{"formula": "trigonal Al₃NbTi₂", "sg": "#164", "xc": "LDA", "density of states within about 0.2 eV of the Fermi level [states/eV per atom]": 0.650}